RhCl3 adsorbed on the Rh (100) facet
functional: detailed balance with unit sticking on optB88-vdW//rev-vdW-DF2
remark: the same calculation in rev-vdW-DF2 missed its lab check on binding energies; a pose with a barely broken bond is lower; some starts fell apart, so it may be short-lived
log10 of the rate constant for desorption in s⁻¹ at 200 °C: -35.0
log10 of the rate constant for desorption in s⁻¹ at 300 °C: -25.7
log10 of the rate constant for desorption in s⁻¹ at 400 °C: -19.2